First-principles data

Task: estimate the r²SCAN+U result for LaNiO3 (space group Imma).
Answer: magnetic moment on the nickel atom 1.19 Bohr magnetons

Q: What does r²SCAN+rVV10 give for C9H10O3 (space group P21)?
A: The K_0 is 12 GPa.

Q: What does r²SCAN give for Ga3Rh4Ni (space group Pmmm, #47)?
A: The K_0 is 216 GPa.

Task: estimate the r²SCAN result for Ga2Cu3La3 (space group Cmcm, #63).
Answer: plasma frequency 2.52 eV, rms electron group velocity at E_F 2.35 ×10⁵ m/s, figure of merit ρ_0λ 19.9 ×10⁻¹⁶ Ω m², smallest principal plasma frequency 2.29 eV, plasma frequency along the direction where it is highest 2.78 eV and figure of merit ρλ along the optimal transport axis 16.2 ×10⁻¹⁶ Ω m²

Q: What does r²SCAN give for RhVSi (space group Pnma, #62)?
A: The g(E_F) is 0.72 per eV per atom.

Task: estimate the r²SCAN result for AgSF (space group P-1).
Answer: elastic constant C24 9.9 GPa, elastic constant C25 -2.8 GPa, elastic constant C26 2.5 GPa, elastic constant C34 9.7 GPa, elastic constant C35 3.2 GPa and elastic constant C36 -3.5 GPa

Q: What does r²SCAN give for RhNi2Te4 (space group Imma, #74)?
A: The cell volume per atom is 22.3 Å³ per atom.

Task: estimate the r²SCAN result for ZnAu2Na2 (space group Immm, #71).
Answer: Fermi-level DOS projected onto Au 5d orbitals (per eV per Au atom) 0.047 and Fermi-level DOS projected onto Zn 3d orbitals (per eV per Zn atom) 0.005

Task: estimate the r²SCAN+rVV10 result for C14H12N2O4Pb (space group P-1, #2).
Answer: average Bader charge of N -1.23 e, average Bader charge of H 0.18 e, average Bader charge of Pb 1.43 e, average Bader charge of C 0.28 e and average Bader charge of O -1.27 e

Q: What does r²SCAN give for Ga2Ta2Zr (space group P4/mbm, #127)?
A: The average Bader volume per Zr atom is 15.2 Å^3, the average Bader volume per Ta atom is 18.5 Å^3 and the average Bader volume per Ga atom is 17.5 Å^3.

Task: estimate the r²SCAN result for the 193Ir Mössbauer spectrum of Nb3Ir4Zn (space group P4/mmm).
Answer: mean isomer shift δ with respect to metallic iridium 0.75 mm/s

Task: estimate the HSE result for SnLiRb2As2 (space group Ibam, #72).
Answer: calculated fundamental gap including spin–orbit effects 0.00 eV

Q: What does r²SCAN give for In3Ni2La4 (space group P2/m, #10)?
A: The elastic constant C46 is -1.9 GPa.

Q: What does r²SCAN+rVV10 give for AuSrBaAs (space group F-43m, #216)?
A: The cell volume per atom is 29.1 Å³ per atom.

Task: estimate the r²SCAN result for YCuAl2 (space group Cmcm).
Answer: Fermi-level DOS projected onto Y 4d orbitals (per eV per Y atom) 0.88, Fermi-level DOS projected onto Cu 3d orbitals (per eV per Cu atom) 0.11 and Fermi-level DOS projected onto Al 3p orbitals (per eV per Al atom) 0.38

Q: What does r²SCAN give for PuPbO4 (space group Pbcm, #57)?
A: The effective mass of electrons along the crystallographic b axis is 2.6 mₑ and the effective electron mass in the c direction is 13 mₑ.

Q: What does r²SCAN+rVV10 give for MoMnS4 (space group Cmm2, #35)?
A: The effective electron mass in the c direction is 0.96 mₑ, the conduction-band effective mass along a is 1.0 mₑ and the effective mass of electrons along the crystallographic b axis is 1.6 mₑ.

Q: What does r²SCAN+U give for NiNd2O4 (space group P4_2/ncm, #138)?
A: The VB1–VB2 splitting in the spin channel of the VBM is 0.00 eV.

Task: estimate the r²SCAN result for Sn2AgSr (space group Cmcm, #63).
Answer: Im ε_inter at ħω = 3 eV 17 and Im ε_inter at ħω = 5 eV 4.4

Task: estimate the r²SCAN result for Zn4PdSr (space group Pmma, #51).
Answer: plasma frequency 4.82 eV, rms electron group velocity at E_F 6.56 ×10⁵ m/s, figure of merit ρ_0λ 15.2 ×10⁻¹⁶ Ω m², smallest principal plasma frequency 3.39 eV, plasma frequency along the direction where it is highest 5.67 eV and figure of merit ρλ along the optimal transport axis 11.9 ×10⁻¹⁶ Ω m²

Q: What does r²SCAN + spin-orbit coupling give for U3MgRb4O12 (space group Im-3m, #229)?
A: The spin splitting ΔE_VB is 0.00 meV, the spin-splitting parameter α of the valence band is 0.00 eV Å, the spin-orbit-induced spin splitting in the conduction band is 0.00 meV and the CB spin-splitting coefficient α is 0.00 eV Å.

Q: What does HSE give for IrP3O9 (space group P-1, #2)?
A: The calculated band gap E_g is 4.24 eV.

Q: What does HSE give for FeGeIrO6 (space group P-31c, #163)?
A: The calculated direct band gap is 0.74 eV.

Q: What does r²SCAN give for Sn2CoSc (space group Cmcm, #63)?
A: The cell volume per atom is 19.0 Å³ per atom.

Task: estimate the r²SCAN result for GaHf4P (space group P4/mcc, #124).
Answer: (ρλ)_max (worst transport axis) 34.6 ×10⁻¹⁶ Ω m²

Q: What does HSE give for K4Ni3O6 (space group P1)?
A: The calculated direct band gap is 2.15 eV.

Q: What does r²SCAN give for Ta2Sn2Pb4O13 (space group Imm2, #44)?
A: The Sn-site V_zz is -5.77 ×10²¹ V/m², the electric field gradient asymmetry η at the tin nucleus is 0.55, the Ta-site V_zz is 9.59 ×10²¹ V/m², the electric field gradient asymmetry η at the tantalum nucleus is 0.41, the abs(C_Q) for Ta is 735 MHz and the highest Ta NQR frequency is 155 MHz.

Task: estimate the r²SCAN shifted to the HSE06 gap + spin-orbit coupling result for Bi2Ag3K2Rb (space group R-3m, #166).
Answer: refractive index extrapolated to infinite wavelength 3.14, high-frequency relative permittivity 9.85, n(589 nm) 4.50, static electronic birefringence 0.146, optical anisotropy Δn (589 nm) 0.682 and direct optical absorption onset E_onset at 1 μm⁻¹ 1.22 eV

Task: estimate the r²SCAN result for ScY3 (space group P-6m2, #187).
Answer: ħω_p (intraband, unscreened) 2.64 eV, minimum unscreened ħω_p over polarizations 2.58 eV, first (lowest) plasmon energy 12.00 eV, total solar absorptance of an opaque surface 45 %, daylight transmittance of a 10 nm film 26 % and width of the photon-energy range with hyperbolic dispersion 0.00 eV

Task: estimate the r²SCAN result for SmBa2SbO6 (space group Fm-3m, #225).
Answer: CBM effective mass 0.41 mₑ

Q: What does r²SCAN give for RhRuScY (space group F-43m, #216)?
A: The R at λ = 450 nm is 36 %, the R at λ = 550 nm is 40 %, the R at λ = 633 nm is 53 % and the R at λ = 650 nm is 55 %.

Task: estimate the HSE result for KAuThSe3 (space group Cmcm).
Answer: calculated band gap E_g 2.39 eV